DFT results

1. Gd/F co-doped ZrO2 (antipolar o-phase, Pbca, 12.5% Gd on cation sites, 6.25% F on anion sites), stress-free, Zr28Gd4O60F4 SQS supercell, one configuration: r²SCAN+rVV10 average volume per cation 34.72 Å^3
2. Pca2₁ ZrO2 with La on 3.12% and V on 3.12% of the cation sites, fully relaxed, one Zr30LaVO64 SQS, lowest unconstrained polarization switching pathway found for 32 f.u.: r²SCAN+rVV10 volume per cation site at the transition state 34.32 Å^3, computed electronic band gap (at the transition state) 2.59 eV
3. polar orthorhombic HfO2 (space group 29) with cation-site Sc at 6.25% and compensating O vacancies on 1.56% of the O sublattice, film constrained in plane to the (001) net of the polar phase, biaxially strained by +1%, own lowest-energy orientation, alloy modeled by one Hf30Sc2O63 SQS: r²SCAN+rVV10 average volume per cation 33.40 Å^3, mean biaxial stress (tension positive) 2.5 GPa
4. La-substituted Pbca ZrO2 (antipolar orthorhombic), La/(all cations) = 6.25%, compensating O vacancy site fraction = 1.56%, film constrained in plane to the (111) net of the polar phase, biaxially strained by +3%, own lowest-energy orientation, alloy modeled by one Zr30La2O63 SQS: r²SCAN+rVV10 average volume per cation 35.49 Å^3, mean biaxial stress (tension positive) 8.0 GPa